crystal, symmetry, system, method, computed widest gap near the Fermi level [eV], computed gap between filled and empty levels [eV], measured
c-TiS2, -, "Hf_{Ti} center, 1 in 16", HISS, 0.611, 0.611, "undoped TiS2 (P-3m1): band gap 0.2 eV (approximate, degenerate semiconductor)"
In3Al2PSb4, R3m, "As_{Sb} center (site 2 of 4), 1 in 16", r2SCAN0, 1.174, 1.174, -